First-principles data

crystal; space group; system; functional; remark; A_iso(¹⁸⁹Os) [MHz]
rutile stannic oxide; P42/mnm, no. 136; Os-for-Sn substitution (Os_Sn), charge +1, spin 3/2, about D2h symmetry, nucleus: Os with 6 O at 1.96 to 1.98 Å, part of the defect and with the most spin; PBEsol on HSE06 geometries; "transition-metal guests' couplings missed their lab check; much of the isotropic part may be the PAW potential's error; the PAW potential made test molecules' isotropic parts too large; the orbital term is left out, and may be large; the isotropic part lacks core polarization"; -172
aluminum nitride; -; Os-for-Al substitution (Os_Al), charge -1, spin 1, about C3v symmetry, nucleus: Os with 4 N at 2.11 to 2.17 Å, part of the defect and with the most spin; HSE06; "transition-metal guests' couplings missed their lab check; much of the isotropic part may be the PAW potential's error; the PAW potential made test molecules' isotropic parts too large; the orbital term is left out, and may be large; the isotropic part lacks core polarization; in a test radical the isotropic part was over 25% off the all-electron value"; -184
low quartz (silicon dioxide); -; Os-for-Si substitution (Os_Si), charge +2, spin 1, about C2 symmetry, nucleus: Os with 4 O at 1.77 to 1.78 Å, part of the defect and with the most spin; DD-PBE0 on HSE06 geometries; "transition-metal guests' couplings missed their lab check; the ground state is unsure; much of the isotropic part may be the PAW potential's error; the PAW potential made test molecules' isotropic parts too large; the orbital term is left out, and may be large; the isotropic part lacks core polarization"; -409